r²SCAN run on La3Re2O10 in C2/m finished: ΔE to next VB (same spin) = 0.93 eV